Crystal; Symmetry; Functional; Minimum eigenvalue of the electron-phonon resistivity tensor ρe-ph at 300 K [μΩ·cm]; ρ_max/ρ_min over crystal directions; Electrical resistivity due to phonon scattering at 77 K, calculated with Ziman's formula and the r2SCAN functional [μΩ·cm]; Temperature coefficient of resistivity (TCR) due to electron-phonon scattering at 300 K, calculated with r2SCAN [% per K]; Drude relaxation time at 300 K (r2SCAN) [fs]; ħω_p (r²SCAN) [eV]
CsLaHg2Cd2; P-3m1, trigonal; r2SCAN; 42.70; 7.03; 13.79; 0.34; 6.8; 3.47